DFT results

Task: estimate the HSE06+D3(BJ) result for ZrTiSnS6 in P3m1.
Answer: formation energy per atom -1.33 eV/atom

Task: estimate the DFT-r2SCAN result for LiNaKSb in R3m.
Answer: formation energy per atom -0.59 eV/atom

Task: estimate the mBEEF result for Zr₂Te in P-3m1.
Answer: formation energy per atom -0.51 eV/atom

Q: What does DFT-r2SCAN give for Ga₈In₃Cd in P-4m2?
A: The formation energy per atom is 0.14 eV/atom.

Q: What does DFT-r2SCAN give for CdBa₂O₃ in P-3m1 (remark: doubtful: two programs disagree under PBEsol)?
A: The formation energy per atom is -2.22 eV/atom.

Q: What does PBEsol+D3(BJ) give for GaCu₂BTe₂Se₂ in C2?
A: The formation energy per atom is -0.09 eV/atom.

Q: What does AM05 give for Zn3Hg3Se5Te in P3m1?
A: The formation energy per atom is -0.38 eV/atom.

Q: What does DFT-PBEsol give for NaGeH₃ in P2₁/m (remark: doubtful: it relaxed to a cell whose proportions differ from the given one's by over 8%)?
A: The formation energy per atom is -0.07 eV/atom.

Q: What does r2SCAN+rVV10 give for ScTiCu4Al2 in P4/mmm?
A: The formation energy per atom is -0.40 eV/atom.

Task: estimate the PET-MAD-S 1.6 (machine-learned potential) result for Ru₃Ti₂Sb₂ in R3m.
Answer: formation energy per atom -0.60 eV/atom

Task: estimate the MACE-MPA-0 (machine-learned potential) result for ZrHfNbN3 in P3m1.
Answer: formation energy per atom -1.53 eV/atom

Q: What does DFT-r2SCAN give for MgLi₄N₂ in R-3m (remark: doubtful)?
A: The formation energy per atom is -0.44 eV/atom.

Q: What does DFT (LDA) give for H2As2ZrO6 in P-3m1?
A: The formation energy per atom is -1.74 eV/atom.

Task: estimate the DFT-PBEsol result for ZnCaRb₂F₆ in Fm-3m.
Answer: formation energy per atom -3.01 eV/atom

Q: What does N12 give for Ga₂Zn₂Y in I4/mmm?
A: The formation energy per atom is -0.46 eV/atom.

Task: estimate the N12 result for Pb₂CGe in P6₃mc.
Answer: formation energy per atom 1.14 eV/atom

Task: estimate the r2SCAN+D3(BJ) result for V₂MgBr₆ in C2/m (remark: not the ground state).
Answer: formation energy per atom -1.60 eV/atom

Task: estimate the DFT-r2SCAN result for Ba₂Te₃S in P1.
Answer: formation energy per atom -1.45 eV/atom

Task: estimate the vdW-DF2 result for IrPtLaP₂ in I-4m2.
Answer: formation energy per atom -0.69 eV/atom

Task: estimate the BEEF-vdW result for In2Ge2Ga2Te3Se3 in Amm2.
Answer: formation energy per atom -0.24 eV/atom

Task: estimate the DFT-HSE06 result for InAg₃La₂ in Cm (remark: doubtful: it includes the strain energy of another functional's geometry).
Answer: formation energy per atom -0.40 eV/atom

Q: What does PET-OMat-S (machine-learned potential) give for GaIrV₆ in Pm-3?
A: The formation energy per atom is -0.35 eV/atom.

Task: estimate the r2SCAN+D3(BJ) result for NaHS in P2₁/m.
Answer: formation energy per atom -0.88 eV/atom
Measurements on NaHS (R-3m) find a formation enthalpy of -56.3 kcal/mol.

Q: What does DFT (LDA) give for GaNiPtSc in P-6m2?
A: The formation energy per atom is -0.84 eV/atom.